Simulation summary

ωB97M-V//ωB97X-D3(BJ) predicts that the gas-phase dissociation W(CO)5⁺ → W(CO)4 + CO⁺ (remark: not checked against measurements; far from the other functionals) has an energy of dissociation at 0 K of 8.14 eV. ωB97M-V//ωB97X-D3(BJ) predicts that the gas-phase dissociation HfMe2⁺ → HfMe + CH3⁺ (remark: not checked against measurements) has an energy of dissociation at 0 K of 6.32 eV. ωB97M-V//ωB97X-D3(BJ) predicts that the gas-phase dissociation Ta(vinyl)F4⁺ → Ta(vinyl)F3 + F⁺ (remark: not checked against measurements) has an energy of dissociation at 0 K of 13.72 eV. ωB97M-V//ωB97X-D3(BJ) predicts that the gas-phase dissociation InF2Cl⁻ → InF2⁻ + Cl (remark: not checked against measurements) has an energy of dissociation at 0 K of 2.89 eV. ωB97M-V//ωB97X-D3(BJ) predicts that the gas-phase dissociation CH2C≡CH⁺ → CH2C + CH⁺ (parent molecule: propargyl radical) (remark: not checked against measurements) has an energy of dissociation at 0 K of 8.68 eV. ωB97M-V//ωB97X-D3(BJ) predicts that the gas-phase dissociation HfEt(NMe2)2⁻ → Hf(NMe2)2⁻ + C2H5 (remark: not checked against measurements; more diffuse functions might bind the anion more) has an energy of dissociation at 0 K of 2.92 eV. ωB97M-V//ωB97X-D3(BJ) gives the gas-phase dissociation SnMe3(NHtBu)⁺ → SnMe3⁺ + NHtBu (remark: not checked against measurements) an energy of dissociation at 0 K of 2.05 eV. ωB97M-V//ωB97X-D3(BJ) gives the gas-phase dissociation MoH2Cl4⁻ (rearranged) → MoH2Cl3 + Cl⁻ (remark: not checked against measurements; unsure, as CCSD(T) disagrees) an energy of dissociation at 0 K of 2.50 eV. ωB97M-V//ωB97X-D3(BJ) predicts that SnH2(SiH3)⁻ formation by gas-phase elimination of atomic H from SnH3(SiH3)⁻ (remark: not checked against measurements; the ion is at best metastable) has an energy of dissociation at 0 K of 0.94 eV. ωB97M-V//ωB97X-D3(BJ) gives the gas-phase dissociation RuO3⁻ → RuO2⁻ + O (remark: not checked against measurements; unsure, as CCSD(T) disagrees) an energy of dissociation at 0 K of 4.79 eV. ωB97M-V//ωB97X-D3(BJ) gives the gas-phase dissociation In(dmae)⁺ → In + dmae⁺ (rearranged) (dmae: 2-dimethylaminoethoxo) (remark: not checked against measurements) an energy of dissociation at 0 K of 1.03 eV. ωB97M-V//ωB97X-D3(BJ) predicts that the gas-phase dissociation Ta(NEt)H3⁺ → TaH3⁺ + NEt (remark: not checked against measurements) has an energy of dissociation at 0 K of 4.94 eV.